First-principles data

At the r²SCAN+rVV10 level, the etch step (*O)2SiCl2 + HCl(g) + H2O(g) → (*O)SiCl3 + *OH + H2O(g) (HCl breaking the Si-O back bond, with H2O as the proton's relay; once the site has reacted with 1 HCl) on OH-terminated amorphous SiO2 (4.1 OH nm⁻²) (Si center, neighbors before reaction O (1.60 Å), O (1.61 Å), Cl (2.02 Å) and Cl (2.04 Å), scission of the 1.61 Å bond, 1.45 nm² cell) (remark: not checked against measurements; a proton is already shared or passed in the adsorbed state; one patch of a glass that a learned potential made; one site of one small amorphous model; the surface is metastable, as it has a lower form) shows a co-adsorption energy of the two reactant molecules (negative if bound) of -1.27 eV.

At the r²SCAN+rVV10 level, the etch step (*N)2(*NH)SiF + HF(g) + H2O(g) → (*N)2SiF2···*NH2 + H2O(g) (HF adding across the Si-N back bond (to *NH), with H2O as the proton's relay; biaxially strained by -4%) on β-phase Si3N4 (0001) surface functionalized with NH2 at 6.0 groups/nm² and NH at 6.0 groups/nm² (simulation cell of 1.38 nm²) (remark: not checked against measurements) shows a co-adsorption energy of the two reactant molecules (negative if bound) of -1.47 eV.